DFT results

r²SCAN predicts that indium monobismuthide (InBi) [P4/nmm] ((110) biaxial strain, ε = +1.6%) (remark: doubtful: the k-mesh, or the interpolation on it, may be too coarse) has a density of states within about 0.2 eV of the Fermi energy of 0.236 states/eV per atom and an average Fermi velocity of 5.800 10⁵ m/s.

PBEsol gives HfAgCuAl intermetallic [F-43m] a density of states within about 0.2 eV of the Fermi energy of 0.321 states/eV per atom, an average Fermi velocity of 7.350 10⁵ m/s, an isotropic shear modulus μ (Hill approximation) of 36.39 GPa, an E_VRH of 100.5 GPa, a C11 of 162.9 GPa and a C12 of 129.4 GPa.

HSE06+D3(BJ) gives NbPtS2Se2 [Pm] (at 1 GPa) a density of states within about 0.2 eV of the Fermi energy of 0.320 states/eV per atom.

BEEF-vdW predicts that antiperovskite AlYb3C (using the Yb3InC cell parameters) has a density of states within about 0.2 eV of the Fermi energy of 1.644 states/eV per atom.

r²SCAN predicts that Cr2MoVN4 [P-6m2] (-1.5% biaxial strain in the (0001) plane) has a density of states within about 0.2 eV of the Fermi energy of 0.451 states/eV per atom, an E(ε) − E(0) of 9.021 meV per atom and a mean in-plane stress σ∥ (positive = tensile) of -11.53 GPa.

AM05 gives MnFe2Pt2Ni5 intermetallic [P4mm] a density of states within about 0.2 eV of the Fermi energy of 1.309 states/eV per atom, a spin polarisation in the vicinity of the Fermi level of -33.34 % and a maximum local spin moment of 3.110 Bohr magnetons.

HISS gives WCoPt6 [Fmmm] a density of states within about 0.2 eV of the Fermi energy of 0.347 states/eV per atom, a spin polarisation in the vicinity of the Fermi level of 1.19 % and a maximum local spin moment of 2.538 Bohr magnetons.

MS-B86bl predicts that MgScAl6 [P4/mmm] (+0.5% biaxial strain in the (001) plane) has a density of states within about 0.2 eV of the Fermi energy of 0.411 states/eV per atom, an E(ε) − E(0) of 1.100 meV per atom and a mean in-plane stress σ∥ (positive = tensile) of 0.876 GPa.

PBEsol gives ZrPt4Au4 intermetallic [I4/mmm] ([100]–[001] shear strain: +0.75%) a density of states within about 0.2 eV of the Fermi energy of 0.279 states/eV per atom, an E(ε) − E(0) of 0.221 meV per atom and a σ_shear of 0.575 GPa.

LDA predicts that EuPd intermetallic [Cmcm] (remark: doubtful: the average over energy may be far from the value at the Fermi level itself, and can even change the other way) has a density of states within about 0.2 eV of the Fermi energy of 4.770 states/eV per atom.

r2SCAN+rVV10 predicts that Mo3Zn intermetallic [Pm-3n] has a density of states within about 0.2 eV of the Fermi energy of 0.609 states/eV per atom.

LDA (VWN) predicts that Ge3Sn4 [P-3m1] has a density of states within about 0.2 eV of the Fermi energy of 0.519 states/eV per atom.